When Si(CH3)3 adsorbed on Al-terminated θ-CuAl2(001) is calculated with rev-vdW-DF2, the closest Si(ads)–Al(surf) contact is 2.49 Å and the C-Si bond length of the adsorbed species is 1.90 Å.